{"formula": "substitutional carbon (C_Al) near the interface in an amorphous Al₂O₃-on-InGa₃Zn₂O₈ stack, both layers amorphous", "case": "0.6 Å into the amorphous InGa3Zn2O8 from interface 1, at a site bonded to 5 O, Fermi level at the VBM of amorphous InGa3Zn2O8, against graphite and fcc Al", "xc": "r2SCAN", "remark": "one site in one model; not converged with the cell's size; not checked against measurements", "formation energy of the defect with charge q = +1 [eV]": 4.25}
{"formula": "O-vacancy defect close to the Al₂O₃-on-GaAs(001) interface (GaAs termination: As)", "case": "5.9 Å into the amorphous Al2O3 from interface 1, the upper As-terminated (001) face of GaAs against Al2O3, at a site bonded to 3 Al, Fermi level at the VBM of GaAs, against O2 molecules", "xc": "HSE06", "remark": "one site in one model; not checked against measurements", "formation energy of the defect with charge q = 0 [eV]": 6.27}
{"formula": "interstitial O near the interface of SiO2 on the polar faces of Al0.25Ga0.75N", "case": "0.4 Å into the amorphous SiO2 from interface 2, the N face, (000-1), of Al0.25Ga0.75N against SiO2, bonded to 1 N + 1 Si at charge +1, bonded to 1 Al + 1 Ga + 1 Si at charge -2, Fermi level at the VBM of Al0.25Ga0.75N, against O2 molecules", "xc": "HSE06", "remark": "one site in one model; not converged with the cell's size; not checked against measurements", "formation energy of the defect with charge q = -2 [eV]": 6.16}
{"formula": "As-vacancy defect near the interface of pseudomorphically strained In₀.₅Al₀.₅As on In₀.₅Ga₀.₅As(001)", "case": "9.5 Å into the In0.5Ga0.5As from interface 2, at a site bonded to 2 Ga + 2 In, Fermi level at the VBM of In0.5Ga0.5As, against grey As", "xc": "r2SCAN", "remark": "one site in one model; not converged with the cell's size; not checked against measurements", "formation energy of the defect with charge q = -1 [eV]": 3.23}